DFT results

* amorphous SiBCN with 8% H (modelled as Si28B24N54C8H10), reaction B-N + CH3OH → B-OCH3 + H-N of one molecule with one B-N bond, at one 1.51 Å bond picked as typical, with the attacked B bonded to 2 N and 1 C, and the leaving N to 1 B and 2 Si at angles of 124° and 140° to the bond: PBE0-D3(BJ) on r²SCAN+rVV10 geometries (remark: the glass is a bond-switching model; this glass's gap and easiest reactions may be those of defects; the attacked bond doesn't fully break) computed Γ-point band gap of the cell at the transition state 3.84 eV, computed cell bandgap at the Γ point after the reaction 3.86 eV
* hydrogenated amorphous silicon (a-Si:H) containing 10% hydrogen (H12Si108 supercell), reaction Si-H + NH3 → Si-NH2 + H2 of one molecule with one Si-H bond, at one representative 1.5 Å bond, attacked Si with bond lengths Si–H 1.50 Å and Si–Si 2.30, 2.32 and 2.32 Å, leaving H bonded to 1 Si: PBE0-D3(BJ) on r²SCAN+rVV10 geometries (remark: a learned potential made the glass) computed zone-centre energy gap of the cell prior to the molecule's arrival 2.33 eV, computed zone-centre energy gap of the cell before the neighbouring molecule reacts 2.12 eV, computed cell bandgap at the Γ point after the reaction 2.33 eV
* InGaZnO4 with an amorphous structure, reaction In-O + H2S → In-SH + H-O of one molecule with one In-O bond, one site picked for a low TS, d(In–O) = 2.09 Å, CN(attacked In) = 5 O, CN(leaving O) = 1 Zn + 2 In, angles to the bond at O = 93°, 132°: PBE0-D3(BJ) on r²SCAN+rVV10 geometries (remark: a learned potential made the glass; the molecule falls apart with next to no barrier) computed cell bandgap at the Γ point after the reaction 3.12 eV
* hydrogenated amorphous carbon (a-C:H) with 36% H (modelled as C96H54), reaction C=C + HBr → C(Br)-CH of one molecule with one C=C bond, at one 1.37 Å bond picked for a low product, with the attacked C bonded to 1 H and 2 C, and the double bond's other C to 3 C at angles of 108° and 127° to the bond: PBE0-D3(BJ) on r²SCAN+rVV10 geometries (remark: the glass is a bond-switching model; the highest of 2 saddles) computed Γ-point band gap of the cell at the transition state 3.43 eV
* amorphous WO3, reaction W-O + HCl → W-Cl + H-O of one molecule with one W-O bond, at one 1.7 Å bond picked for a low transition state, with the attacked W bonded to 4 O, and the leaving O to 1 W: r²SCAN+rVV10 (remark: a learned potential made the glass; its cells are open ones, with large voids) computed zone-centre energy gap of the cell prior to the molecule's arrival 2.69 eV
* amorphous SiO2 of ordinary density, built by bond switching, reaction Si-O + HCl → Si-Cl + H-O of one molecule with one Si-O bond, at one 1.63 Å bond picked for a low product, with the attacked Si bonded to 4 O, and the leaving O to 2 Si at an angle of 130° to the bond: PBE0-D3(BJ) on r²SCAN+rVV10 geometries (remark: the glass is a bond-switching model) computed zone-centre energy gap of the cell prior to the molecule's arrival 8.31 eV, computed zone-centre energy gap of the cell before the neighbouring molecule reacts 7.75 eV, computed Γ-point band gap of the cell at the transition state 7.03 eV, computed cell bandgap at the Γ point after the reaction 8.09 eV
* hydrogenated amorphous silicon carbonitride (SiCN:H) with 21% H (modelled as Si46N32C26H28), reaction Si-N + H2 → Si-H + H-N of one molecule with one Si-N bond, at one 1.74 Å bond picked as typical, with the attacked Si bonded to 2 N and 2 C, and the leaving N to 3 Si at angles of 90° and 129° to the bond: PBE0-D3(BJ) on r²SCAN+rVV10 geometries (remark: the glass is a bond-switching model; this glass's gap and easiest reactions may be those of defects; the highest of 2 saddles; the attacked bond doesn't fully break) computed Γ-point band gap of the cell at the transition state 3.45 eV
* Y2Si2O7 with an amorphous structure, reaction Si-O + HF → Si-F + H-O of one molecule with one Si-O bond, at one 1.64 Å bond of the attacked SiO4 unit, selected for low transition-state energy, the leaving O bound to 1 Si and 2 Y at 106° and 147° from the bond: PBE0-D3(BJ) on r²SCAN+rVV10 geometries (remark: a learned potential made the glass) computed zone-centre energy gap of the cell prior to the molecule's arrival 6.63 eV